Simulation summary

Task: estimate the r2SCAN result for LiAcPuO6 [P312].
Answer: Bader volume averaged over Li sites 3.0 Å³, Bader volume averaged over Ac sites 22.8 Å³, Bader volume averaged over Pu sites 12.3 Å³ and Bader volume averaged over O sites 15.7 Å³